Formula	Space group	System	Theory	Remark	Result
aluminum	-	(001) thin film, about 12 Å thick	r2SCAN meta-GGA	-	E_vac − E_F 4.3 eV
rhombohedral TiNiLa2O6	R-3	-	r2SCAN meta-GGA	not the ground state	average volume per atom 12 A^3/atom
trigonal Cu4AgNi	P-3m1	(10-10) surface plane, 9.0 Å film	DFT (PBEsol)	-	density of electronic states g(E) within roughly 0.2 eV on either side of the Fermi level 0.543 states/eV per atom; largest atomic spin magnetic moment 0.000 μ_B; spin polarization ratio near the Fermi energy -14.94 %
hexagonal Sn5AlMn6Zr	P-6m2	Zr_{Sn}^0 center (site 1 of 4), 39-atom cell	DFT (PBEsol)	doubtful	net μ_spin per cell 36.12 μ_B
SrPtZn	P4/nmm	(100) surface, 4.3 Å film	DFT (PBEsol)	-	E_vac − E_F 2.7 eV
MgScNi	P-62m	-	MACE-MPA-0 (machine-learned potential)	-	elastic stiffness coefficient c44 49.55 GPa; polycrystalline Poisson's ratio ν (Hill average) 0.331; longitudinal wave velocity of the polycrystalline aggregate 5.363 km/s; polycrystalline shear wave velocity 2.699 km/s; elastic-constant Debye temperature T_D 344.7 K
2H-CuAlO2	P63/mmc	Li substituting for Cu, 1 in 8	r2SCAN meta-GGA	-	substitution energy -1.8 eV
monoclinic ordered Si0.25Ge0.75C	Cm	Sb_{Si} center, 16.7% Sb	r2SCAN meta-GGA	-	a-axis lattice constant 11.89 angstrom; lattice parameter b 3.226 angstrom; lattice parameter c 5.543 angstrom; mean distance between the dopant and its 4 nearest neighbours 2.131 angstrom; per-atom volume change ΔV/V_0 2.186 %
orthorhombic Cu6Ag	Immm	(100) surface plane, 5.3 Å film	DFT-LDA	-	density of electronic states g(E) within roughly 0.2 eV on either side of the Fermi level 0.373 states/eV per atom
orthorhombic PtWNb14	Cmmm	Mo_{Nb} center (site 3 of 6), 1 in 28	PET-MAD-S 1.6 (machine-learned potential)	-	substitution energy -0.1 eV
ThCd2	P6/mmm	(11-20) surface, 12.5 Å film	DFT (PBEsol)	doubtful	density of electronic states g(E) within roughly 0.2 eV on either side of the Fermi level 0.832 states/eV per atom
Ca5Ir3S6O6	P-62m	-	SevenNet-l3i5 (machine-learned potential)	-	G_Hill 18.94 GPa; VRH Young's modulus 51.75 GPa; elastic stiffness coefficient c11 65.53 GPa; elastic stiffness coefficient c12 57.01 GPa; elastic stiffness coefficient c13 44.19 GPa; elastic stiffness coefficient c33 201.7 GPa
monoclinic CoTeBr	Cm	Cl_{Te} center, 1 in 12	rVV10	doubtful	substitution energy -0.4 eV
monoclinic Ir3Co5Ti4	Pm	-	MACE-MPA-0 (machine-learned potential)	doubtful: it relaxed to a cell whose proportions differ from the given one's by over 8%	polycrystalline shear wave velocity 2.414 km/s; elastic-constant Debye temperature T_D 342.0 K
Al2Ge2O7	C2/c	(001) surface, 4.6 Å film	SCAN	-	electron affinity χ 3.0 eV
LuAgTe2	P-421m	(100) surface, 3.4 Å film	DFT (PBEsol)	-	calculated band gap 0.8 eV